Simulation summary

| formula | space group | functional | net magnetic moment [μB per atom] |
|---|---|---|---|
| bismuth tribromide | P21/c, No. 14 | r2SCAN+D4 | 0.00 |
| LiAlW2N4 | P-3m1, No. 164 | r2SCAN | 0.00 |
| RbIr4Ge3 | P4/mmm, No. 123 | r2SCAN | 0.00 |
| La3Cd2C | P4132, No. 213 | r2SCAN | 0.00 |
| LaTiGe3 | P63/mmc, No. 194 | r2SCAN | 0.00 |
| ammonium bromide | P-43m, No. 215 | r2SCAN+D4 | 0.00 |
| InHfCl4F | C2/m | r2SCAN+rVV10 | 0.00 |
| Na4TiO(PO4)2 | Aem2 | r2SCAN | 0.00 |
| HgTiO3 | R-3c | r2SCAN+rVV10 | 0.00 |
| BaAg2CuSe3 | P21/m, No. 11 | r2SCAN | 0.00 |
| NaTlBr4 | I-42m | r2SCAN+rVV10 | 0.00 |
| gallium(III) oxide | P63/mmc, No. 194 | r2SCAN | 0.00 |
| ordered Sn0.5Ge0.5Te | R3m, No. 160 | r2SCAN+rVV10 | 0.00 |
| Ba2Hg2As | R-3m, No. 166 | r2SCAN | 0.00 |
| Pt4SiH2 | Cmmm, No. 65 | PBEsol | 0.00 |
| LuNb3H8 | Pm-3m, No. 221 | PBE | 0.00 |
| InNbWO6 | Imma | r2SCAN | 0.00 |
| V3Fe5H | P4/mmm | r2SCAN | 1.21 |
| GaNH2 | P-3m1, No. 164 | r2SCAN+rVV10 | 0.00 |
| PtZnGe | P42/mmc | r2SCAN | 0.00 |
| Li2Sn3 | P4/mbm, No. 127 | r2SCAN | 0.00 |
| SrMgH4 | Cmc21, No. 36 | HSE06 | 0.00 |
| YGaC3 | P6/mmm, No. 191 | r2SCAN | 0.00 |
| ordered NaBr0.5Cl2.5 | C2/m, No. 12 | r2SCAN+rVV10 | 0.00 |